When RbCdInI₄Br₂ (space group C2) ((001)-plane biaxial strain: +1.5%, cell clamped out of plane) is calculated with PET-MAD-S 1.6 (machine-learned potential), the energy relative to the unstrained structure is 2.192 meV atom⁻¹ and the average in-plane stress (tensile positive) is 0.538 GPa.